Calculated properties

| compound | space group | functional | room-temperature resistivity [μΩ-cm] |
|---|---|---|---|
| Nb2Ta3TiN6 | R32 | r2SCAN | 35 |